DFT results

PBEsol gives neutral antisite Ge on the Si sublattice (Ge(Si)) (site 1 of 2) in GeSi2N4 (#11) (28-atom supercell, elemental reference states) (remark: doubtful: it includes the strain energy of another functional's geometry) a formation energy of 2.46 eV.

PBE predicts that a neutral missing O atom (V(O)) in antifluorite lithium oxide (supercell of 48 atoms, under lithium-rich conditions) (remark: doubtful: it includes the strain energy of another functional's geometry) has a formation energy of 1.19 eV.

PET-OMAD-S (machine-learned potential) gives neutral antisite Hf on the Rh sublattice (Hf(Rh)) in HfRh3 (#221) (supercell of 32 atoms, under hafnium-rich conditions) a formation energy of -1.07 eV.

r2SCAN gives a neutral missing Al atom (V(Al)) (site 2 of 3) in ordered Ga0.4Al0.6Sb (#8) (30-atom supercell, elemental reference states) (remark: doubtful: it includes the strain energy of another functional's geometry) a formation energy of 3.00 eV.

SevenNet-0 (machine-learned potential) gives a neutral C-on-B antisite (next to 5 B and 1 C) in B13C2 (R-3m) (30-atom cell, C-rich) a formation energy of 1.12 eV.

PBEsol predicts that a neutral missing Ga atom (V(Ga)) in zinc-blende gallium phosphide (#216) (supercell of 32 atoms, under phosphorus-rich conditions) has a formation energy of 3.58 eV.

PBE gives neutral O at an interstitial site (O(i)) in SnSi5Ge6 (#6) (24-atom supercell, elemental reference states) (remark: doubtful) a formation energy of -2.19 eV.

PET-OMat-S (machine-learned potential) predicts that a neutral missing Al atom (V(Al)) (6-fold site) in delta-Al3Ni2 (#164) (supercell of 30 atoms, under aluminum-rich conditions) has a formation energy of 2.81 eV.